{"compound": "IrS4", "space_group": "P2_1/c", "system": "neutral Vac_S", "method": "r2SCAN+rVV10", "change of the net moment by a vacancy [μB]": 0.00}
{"compound": "AgCdGaTe3", "space_group": "Cc", "system": "neutral Vac_Ga", "method": "r2SCAN+rVV10", "change of the net moment by a vacancy [μB]": 1.22}
{"compound": "Mn2Co3Si", "space_group": "P-3m1", "system": "neutral Vac_Co", "method": "r2SCAN meta-GGA", "change of the net moment by a vacancy [μB]": -2.75}
{"compound": "In2TeSe4", "space_group": "I4/m", "system": "neutral Vac_Te", "method": "r2SCAN+rVV10", "change of the net moment by a vacancy [μB]": 1.93}
{"compound": "HfAsSe", "space_group": "Immm", "system": "neutral Vac_Hf", "method": "r2SCAN+rVV10", "change of the net moment by a vacancy [μB]": 0.00}
{"compound": "BaVN2", "space_group": "Cmce", "system": "neutral Va_N", "method": "r2SCAN meta-GGA", "change of the net moment by a vacancy [μB]": 1}
{"compound": "Bi2In2Te5", "space_group": "P-3m1", "system": "neutral Vac_Te", "method": "r2SCAN+rVV10", "change of the net moment by a vacancy [μB]": 0.00}
{"compound": "CsNbN2", "space_group": "Fd-3m", "system": "neutral Vac_N", "method": "r2SCAN meta-GGA", "change of the net moment by a vacancy [μB]": 0.65}
{"compound": "BaLa2Se4", "space_group": "I-42d", "system": "neutral Vac_La", "method": "r2SCAN+rVV10", "change of the net moment by a vacancy [μB]": 1}
{"compound": "ScAlO3 perovskite", "space_group": "Pnma", "system": "neutral Al vacancy", "method": "r2SCAN meta-GGA", "change of the net moment by a vacancy [μB]": 1}
{"compound": "BaBi2O4", "space_group": "C2/m", "system": "neutral Vac_O", "method": "r2SCAN meta-GGA", "change of the net moment by a vacancy [μB]": 0.00}
{"compound": "olivine-type Ca2SiSe4", "system": "neutral Vac_Se", "method": "r2SCAN meta-GGA", "change of the net moment by a vacancy [μB]": 0.00}
{"compound": "AgBiS2", "space_group": "Pnma", "system": "neutral S vacancy", "method": "r2SCAN+rVV10", "change of the net moment by a vacancy [μB]": 0.00}
{"compound": "MgCd2Te3", "space_group": "Cc", "system": "neutral Te vacancy", "method": "r2SCAN+rVV10", "change of the net moment by a vacancy [μB]": 0.00}
{"compound": "Hf5MoN6", "space_group": "C2/m", "system": "neutral Vac_Hf", "method": "r2SCAN meta-GGA", "change of the net moment by a vacancy [μB]": 0.00}
{"compound": "Sc10In3Sb3", "space_group": "P-62m", "system": "neutral Vac_Sc", "method": "r2SCAN meta-GGA", "change of the net moment by a vacancy [μB]": 0.04}
{"compound": "Pb4GeTeS4", "space_group": "R3m", "system": "neutral Pb vacancy", "method": "r2SCAN+rVV10", "change of the net moment by a vacancy [μB]": 0.00}
{"compound": "HgTl2Te", "space_group": "R-3m", "system": "neutral Vac_Hg", "method": "r2SCAN+rVV10", "change of the net moment by a vacancy [μB]": 0.00}
{"compound": "Ti9SnO20", "space_group": "C2/m", "system": "neutral Vac_O", "method": "r2SCAN meta-GGA", "change of the net moment by a vacancy [μB]": 0.00}
{"compound": "RbZnCl3", "space_group": "P2_1", "system": "neutral Vac_Zn", "method": "r2SCAN meta-GGA", "change of the net moment by a vacancy [μB]": 0.00}
{"compound": "ScZr2N2", "space_group": "Immm", "system": "neutral Vac_N", "method": "r2SCAN meta-GGA", "change of the net moment by a vacancy [μB]": 0.00}
{"compound": "ZnMo2O4", "space_group": "Fd-3m", "system": "neutral Vac_Zn", "method": "r2SCAN+U", "change of the net moment by a vacancy [μB]": 2}
{"compound": "Ba2LaBiO6", "space_group": "C2/m", "system": "neutral O vacancy", "method": "r2SCAN meta-GGA", "change of the net moment by a vacancy [μB]": 0.00}
{"compound": "Ni2Co3O8", "space_group": "Imm2", "system": "neutral O vacancy", "method": "r2SCAN meta-GGA", "change of the net moment by a vacancy [μB]": 0.00}
{"compound": "YHfZr2N4", "space_group": "Cmmm", "system": "neutral Vac_N", "method": "r2SCAN meta-GGA", "change of the net moment by a vacancy [μB]": 0.00}
{"compound": "Cs3AgSe2", "space_group": "R-3c", "system": "neutral Vac_Ag", "method": "r2SCAN+rVV10", "change of the net moment by a vacancy [μB]": 1}
{"compound": "La3Pd4Ge4", "space_group": "Immm", "system": "neutral La vacancy", "method": "r2SCAN meta-GGA", "change of the net moment by a vacancy [μB]": 0.00}
{"compound": "Sc5Ge3N", "space_group": "P6_3/mcm", "system": "neutral Vac_N", "method": "r2SCAN meta-GGA", "change of the net moment by a vacancy [μB]": 0.96}
{"compound": "HfNi2Rh", "space_group": "P4/mmm", "system": "neutral Vac_Hf", "method": "DFT (PBEsol)", "change of the net moment by a vacancy [μB]": 3.12}
{"compound": "Ba6Ag5", "space_group": "Immm", "system": "neutral Vac_Ba", "method": "r2SCAN meta-GGA", "change of the net moment by a vacancy [μB]": 0.00}
{"compound": "calcium tantalum oxynitride", "space_group": "Pmc2_1", "system": "neutral Vac_N", "method": "r2SCAN meta-GGA", "change of the net moment by a vacancy [μB]": 0.00}
{"compound": "Mg2NiIrO6", "space_group": "R3", "system": "neutral Vac_O", "method": "r2SCAN+U", "change of the net moment by a vacancy [μB]": -2}